Computed values

formula  symmetry  case  theory  avg. NN distance rNN [angstrom]  extent of the slab's atomic coordinates along the surface normal [angstrom]  minimum distance between any two atoms [angstrom]
tetragonal Bi₂InTi₅(101) surface  I4/mcm  12.0-Å-thick slab  DFT-r2SCAN  2.805  10.60  2.691